DFT results

With r²SCAN+rVV10, we obtain for the band of the Hf-O stretch of OH bonded to Hf (mixed with the Hf-O stretch of O bonded to Hf and Si; the lower in wavenumber of 2 such; one mode per cell) at the reacting site after the step Hf-O-H* + SiH(NMe2)3 → Hf-O-SiH(NMe2)2* + HNMe2 (earlier: HfCl4 binds at O-H and loses Cl as HCl, then H2O replaces the grafted group's Cl with OH, releasing HCl (three times)) on α-cristobalite SiO2(101) with a single-silanol density of 4.9 nm⁻² (1.6 nm² cell) (remark: such values missed their lab check in r2SCAN+rVV10; the product may have lower forms; less sure, as it couples to atoms that were held) a band position (harmonic approximation) of 521 1/cm and a harmonic frequency of the deuterated isotopologue (D replacing H) of 506 1/cm. Calculations on the band of the bend of OH bonded to two Hf (the 3rd highest in wavenumber of 4 such; 2 modes per cell) at the reacting site before the step O-H* + (O)2HfCl2* → (O)3HfCl* + HCl (earlier: HfCl4 binds at O-H and loses Cl as HCl, then the grafted group loses Cl as HCl to another O-H; one surface proton had also moved) on hydroxylated m-HfO2(001) with 7.6 bridging OH/nm² (1.1 nm² cell) with r²SCAN+rVV10 (remark: such values missed their lab check in r2SCAN+rVV10) yield a mean harmonic wavenumber weighted by IR intensity of 715 1/cm. With r²SCAN+rVV10, we obtain for the band of the symmetric N-H stretch of weakly hydrogen-bonded NH2 bonded to Si (one mode per cell) at the reacting site after the step N-H* + Hf(NEtMe)4 → N-Hf(NEtMe)3* + HNEtMe on β-Si3N4(0001) covered with NH2 (6.0 nm⁻²) and NH (6.0 nm⁻²) (1.5 nm² cell) (remark: such values missed their lab check in r2SCAN+rVV10; the product may have lower forms) a band position (harmonic approximation) of 3503 1/cm and a harmonic frequency of the deuterated isotopologue (D replacing H) of 2533 1/cm.